Simulation summary

With r2SCAN meta-GGA, we obtain for NiP (nickel monophosphide) (space group Pbca) an elastic constant (C44) of 68.3 GPa, an elastic constant (C55) of 114 GPa and an elastic constant (C66) of 57.1 GPa. With r2SCAN meta-GGA, we obtain for CuAu2ZnGa (space group P21/m) a volume of 15.2 Å³/atom. Calculations on Cs2AgVCl6 (space group C2/m) with HSE06 hybrid DFT yield a theoretical band gap of 2.52 eV. With r²SCAN+U+rVV10, we obtain for CdInVCl6 (space group C2) an energy above hull of 105 meV/atom and a density of 3.34 g/cm³. Calculations on YAgHg2F8 (space group I422) with r2SCAN meta-GGA yield an electron density of states mass of 0.52 m_e, an effective density of conduction states at 300 K of 9.3e+18 per cm³, a distance to the next conduction band of 2.68 eV, a hole mass of 14 m_e, a hole density of states mass of 14 m_e and an effective density of valence states at 300 K of 1.3e+21 per cm³. With r2SCAN meta-GGA, we obtain for Y3Pt5Si (space group Imma) a mean Bader charge (Y) of 1.82 e, a mean Bader charge (Pt) of -1.29 e and a mean Bader charge (Si) of 1.02 e. With r2SCAN meta-GGA, we obtain for SrSiN2 (space group Pna21) an electron effective mass of 2.90 m_e. Calculations on the 121Sb Mössbauer spectrum of La6SbSe2S3 (space group C2/m) with r²SCAN+rVV10 yield an isomer shift against InSb (Sb) of 1.15 mm/s, a quadrupole coupling (Sb) of 0.52 mm/s, a field gradient Vzz (Sb) of -1.18 ×10²¹ V/m² and a field gradient's asymmetry (Sb) of 0.84. Calculations on RbPbRhCl6 (space group P312) with r²SCAN+rVV10 yield an electrons per atom (filled shells, Rb 4p) of 6.0, a band centre from the valence band top (filled shells, Rb 4p) of -9.74 eV, an electrons per atom (filled shells, Pb 6s) of 2.0, a band centre from the valence band top (filled shells, Pb 6s) of -6.50 eV, an electrons per atom (filled shells, Pb 6p) of 1.2 and an electrons per atom (filled shells, Rh 4d) of 7.6. Calculations on BaAu10Al2 (space group Fmmm) with r2SCAN meta-GGA yield a states at Fermi level with spin-orbit coupling of 0.24 per eV per atom. Calculations on UOBr2 (space group Cm) with r²SCAN+rVV10 yield a hole mass (along a) of 3.9 m_e and a hole mass (along b) of 10 m_e. With r2SCAN meta-GGA, we obtain for Bi2ScIrO8 (space group Cmmm) a magnetic moment of 0.12 μB/atom.